Compound	Symmetry	System	Method	Remark	Result
InGaAl₂N₄	Amm2, orthorhombic	neutral In on the Ga site, 32-atom cell, μi = μi(pure element)	DFT (r2SCAN)	-	E_f 1.1 eV
Zr₂AlSi₂(100) surface	Immm, orthorhombic	slab thickness = 3.9 Å	hybrid DFT (HSE06)	-	calculated electronic band gap 0.0 eV
Nb₄W₃	R3̄m, rhombohedral	-	WC	-	calculated electronic band gap 0.0 eV
BaPdGa₆	P4/mmm, tetragonal	In incorporated on the Pd sublattice, substituted fraction x = 1/4	DFT (PBEsol)	-	substitution energy E_sub 1.6 eV
Co₃Cu(112̄0) surface	R3̄m, rhombohedral	slab thickness = 4.9 Å	DFT (PBEsol)	-	density of states N(E) averaged over approximately EF ± 0.2 eV 0.977 states/eV per atom; largest atomic spin magnetic moment 1.846 Bohr magnetons
V₂PdAu₅	I4/mmm, tetragonal	-	SevenNet-0 (machine-learned potential)	-	volume 17 Å3/atom
Be₁₂Pd	I4/mmm, tetragonal	neutral Pd vacancy, 52-atom host supercell, Be-rich regime	r²SCAN+SOC	-	E_f 3.0 eV
Sr₃Mn₂FeO₉	P3m1, trigonal	Na incorporated on the Sr sublattice (site 2 of 3), substituted fraction x = 1/9	DFT (r2SCAN)	-	spin polarisation near the Fermi level 39.27 %; net spin magnetisation per cell 11 Bohr magnetons; largest atomic spin magnetic moment 2.906 Bohr magnetons
uranium boron carbide	Cmcm, orthorhombic	-	DFT (r2SCAN)	-	volume 12 Å3/atom
La₃YO₆	P6̄m2, hexagonal	-	DFT (LDA)	-	calculated largest energy gap near the Fermi level 1.441 eV; calculated HOMO-LUMO energy gap ΔEHL 1.441 eV
In₂GaAl₃Sb₆	P4̄m2, tetragonal	-	DFT (r2SCAN)	-	calculated largest energy gap near the Fermi level 0.840 eV; calculated HOMO-LUMO energy gap ΔEHL 0.840 eV
Cd₃Zn₃S₂Te₂Se₂	Pm, monoclinic	-	DFT (r2SCAN)	-	effective mass of electrons 0.12 m_e
MoRh₂Zn	P4/mmm, tetragonal	-	DFT (r2SCAN)	-	a 2.813 Å; c lattice constant 7.070 Å; crystal density 10.89 g/cm³; mean NN distance 2.645 Å; separation of the closest pair of atoms 2.630 Å
Pd₇Cu₄Ga(101̄0) surface	P3̄m1, trigonal	slab thickness = 3.7 Å	DFT (PBEsol)	-	density of states N(E) averaged over approximately EF ± 0.2 eV 0.717 states/eV per atom
C₈N₄H₂₄BrCl	P2₁, monoclinic	-	DFT (r2SCAN)	-	volume 9 Å3/atom
Tl2ZrF6	P-3m1	(10-10) surface, 5.3 Å film	hybrid DFT (HSE06)	-	γ_surf 0.1 J/m2
Ti3CrMn4	P4/mmm	-	DFT (PBEsol)	-	a 2.890 Å; c lattice constant 11.67 Å; crystal density 7.076 g/cm³; mean NN distance 2.484 Å; mean interatomic distance between chromium and its 8 nearest neighbouring atoms 2.442 Å
V₅Mn₆Ge(010) surface	Cmmm, orthorhombic	slab thickness = 6.0 Å	BEEF-vdW	doubtful: it includes the strain energy of another functional's geometry	γ_surf 2.6 J/m2
gadolinium sulfofluoride	P4/nmm, tetragonal	neutral Li at an interstitial site, 24-atom cell, μi = μi(pure element)	DFT (PBEsol)	-	E_f 0.3 eV
RhPt₂Zn	I4/mmm, tetragonal	-	DFT (r2SCAN)	-	density of states N(E) averaged over approximately EF ± 0.2 eV 0.649 states/eV per atom; average electron speed at the Fermi level 3.433 10⁵ m/s; spin polarisation near the Fermi level 27.95 %; largest atomic spin magnetic moment 0.736 Bohr magnetons
Zr4SiC2	Cmcm	-	rev-vdW-DF2	doubtful: it includes the strain energy of another functional's geometry	heat of formation -0.9 eV/atom
LaY₂AlC	P4/mmm, tetragonal	neutral La vacancy, 40-atom cell, μi = μi(pure element)	DFT (PBEsol)	-	E_f 3.3 eV
Y8Ru	P-62m	neutral He interstitial, 27-atom cell	DFT (r2SCAN)	-	density of states N(E) averaged over approximately EF ± 0.4 eV 1.161 states/eV per atom
magnesium orthovanadate(0001) surface	R3̄m, rhombohedral	slab thickness = 13.7 Å	hybrid DFT (HSE06)	-	mean NN distance 1.745 Å; extent of the slab's atomic coordinates along the surface normal 11.58 Å; separation of the closest pair of atoms 1.662 Å